First-principles data

With DFT (LDA), we obtain for Sc2TiMnSi2 (001) (P-4m2, tetragonal) (film thickness 14.1 Å) a calculated bandgap energy of 0.00 eV.

With DFT-HSE06, we obtain for Sr3Pt7Au2 (C2/m, monoclinic) a density of states N(E) averaged over approximately EF ± 0.4 eV of 0.407 states/eV per atom.

With DFT-PBEsol, we obtain for Cd2Sn2PSb3 (C2) a calculated bandgap energy of 0.00 eV.

Calculations on Cd substituting for Se (site 1 of 2) in ε-InSe (P-6m2) (1 in 16) with vdW-DF-C09 (remark: doubtful: it includes the strain energy of another functional's geometry) yield an energy of substitution of 2.40 eV.

With DFT-HSE06, we obtain for the neutral oxygen interstitial in MgZnSe2 (Cm, monoclinic) (24-atom simulation cell, with respect to the elemental phases) (remark: doubtful: it includes the strain energy of another functional's geometry) an E_form of -0.46 eV.

With DFT-HSE06, we obtain for Mg2Al3GaTe8 (C2, monoclinic) a mass per unit volume of 4.422 g/cm³, a ⟨dNN⟩ of 2.655 Å, an a-axis lattice constant of 8.806 Å, a b of 11.82 Å, a c-axis length of 8.807 Å and a β angle of the conventional unit cell of 90.01 deg.

With DFT (LDA), we obtain for a neutral As vacancy (site 1 of 2) in YScAs2O8 (I-4m2) (36-atom cell) a total spin moment per cell of 5 μ_B and a highest spin magnetic moment among all atomic sites of 1.165 μ_B.

With rVV10, we obtain for Sn substituting for S in 1T-TiS2 (P-3m1) (1 in 18) a density of states N(E) averaged over approximately EF ± 0.4 eV of 0.557 states/eV per atom.

With r²SCAN+SOC, we obtain for a neutral zirconium-site vacancy (site 1 of 3) in Zr3Nb4N7 (Cm, monoclinic) (42-atom simulation cell, with respect to the elemental phases) (remark: doubtful: it includes the strain energy of another functional's geometry) an E_form of 2.15 eV.

With r²SCAN+SOC, we obtain for ZrCuGa (P-6m2) a density of states N(E) averaged over approximately EF ± 0.4 eV of 0.397 states/eV per atom.

With DFT-r2SCAN, we obtain for Ag5Zn2Ga4 (110) (C2/m, monoclinic) (film thickness 9.0 Å) a density of states N(E) averaged over approximately EF ± 0.2 eV of 0.295 states/eV per atom.

Calculations on Ti4Pt3 (R-3) with optB86b-vdW yield a density of states N(E) averaged over approximately EF ± 0.4 eV of 1.058 states/eV per atom.

Calculations on In2PAs (010) (Cm, monoclinic) (film thickness 6.3 Å) with HSE12 yield an electron affinity of 4.27 eV.

Calculations on BaMn2Ge2 (I4/mmm, tetragonal) with PBEsol+DMFT yield a largest paramagnetic-state d-shell local moment at long times of 2.478 μ_B and a max. d-shell μ_inst of 2.961 μ_B.

Calculations on P substituting for S (next to 4 Cd) in CdHgSSe (P3m1) (1 in 9) with DFT-r2SCAN yield an energy of substitution of 2.49 eV.

Calculations on CaMnFeGe2 (100) (I-4m2, tetragonal) (film thickness 7.7 Å) with DFT-PBEsol yield an electron work function of 3.86 eV.

Calculations on a neutral native antimony interstitial in La2Pd4BiSb3 (P-4m2, tetragonal) (30-atom supercell) with optPBE-vdW yield a density of states N(E) averaged over approximately EF ± 0.4 eV of 0.449 states/eV per atom.

Calculations on a neutral native silicon interstitial in La2Co2GeSi (P4mm, tetragonal) (24-atom supercell) with DFT-PBEsol yield a greatest distance moved by any host atom of 1.115 Å.

With DFT-r2SCAN, we obtain for LaVNiP2 (100) (I-4m2, tetragonal) (film thickness 3.8 Å) a γ_surf of 1.19 J/m².

Calculations on Pt substituting for Ag (next to 5 Ag, 4 Sc and 1 Ti) in ScTiAg4 (P4/mmm) (1 in 16) with DFT-PBEsol yield a density of states N(E) averaged over approximately EF ± 0.4 eV of 0.517 states/eV per atom, a spin polarisation near the Fermi level of 13.10 %, a total spin moment per cell of 2.287 μ_B and a highest spin magnetic moment among all atomic sites of 0.474 μ_B.

Calculations on a hafnium atom occupying a molybdenum lattice site (site 1 of 2) in MoN (molybdenum mononitride) (P31c, trigonal) (1 out of 24) with r²SCAN+SOC yield a density of states N(E) averaged over approximately EF ± 0.4 eV of 0.382 states/eV per atom.

With optB88-vdW, we obtain for a tin atom occupying a bismuth lattice site in Ca2BiAs (P4/mmm, tetragonal) (1 out of 8) a density of states N(E) averaged over approximately EF ± 0.4 eV of 0.448 states/eV per atom.

With r²SCAN+rVV10, we obtain for RuAsSe (100) (P21, monoclinic) (film thickness 11.2 Å) an E_vac − E_VBM of 5.27 eV.

With r²SCAN+D3(BJ)-ATM, we obtain for the neutral hydrogen interstitial in MgCdZnS3 (Cm, monoclinic) (36-atom simulation cell, with respect to the elemental phases) (remark: doubtful: it includes the strain energy of another functional's geometry) an E_form of 2.19 eV.

Calculations on a sodium atom occupying a magnesium lattice site in K2MgC2O6 (R-3m, rhombohedral) (1 out of 4) with MS-PBEl (remark: doubtful: it includes the strain energy of another functional's geometry) yield an energy of substitution of 3.10 eV.

Calculations on a neutral F interstitial in Na2MoF6 (P-31m) (27-atom cell) with DFT-r2SCAN yield a greatest distance moved by any host atom of 2.494 Å.

Calculations on a silicon atom occupying a gallium lattice site (site 2 of 3) in Ga3AlAs2Sb2 (P1, triclinic) (1 out of 12) with DFT-HSE06 yield a calculated HOMO-LUMO gap of 0.000 eV.

Calculations on TaSi (001) (P213, cubic) (film thickness 10.0 Å) with DFT-r2SCAN yield a ⟨dNN⟩ of 2.584 Å, a film thickness t from the outermost nuclear positions of 8.281 Å and a shortest interatomic distance of 2.559 Å.

Calculations on Zn2SSe (I-42d, tetragonal) with Stillinger-Weber (force field) yield a C44 of 39.17 GPa, a VRH Poisson's ratio of 0.317, a longitudinal wave velocity of the polycrystalline aggregate of 5.300 km s⁻¹, a shear sound speed (polycrystalline) of 2.746 km s⁻¹ and a θD from elastic constants of 329.2 K.

Calculations on V7Rh (I4/mmm, tetragonal) with DFT-r2SCAN yield a density of states N(E) averaged over approximately EF ± 0.2 eV of 0.856 states/eV per atom.

Calculations on Nb substituting for Zr in Sc4ZrRh5 (P4/mmm) (1 in 4) with DFT-PBEsol yield a density of states N(E) averaged over approximately EF ± 0.4 eV of 0.599 states/eV per atom.

Calculations on a titanium atom occupying a zirconium lattice site in ScHfZr2N (P2/m, monoclinic) (1 out of 12) with PET-MAD-S 1.6 (machine-learned potential) yield an energy of substitution of 0.31 eV.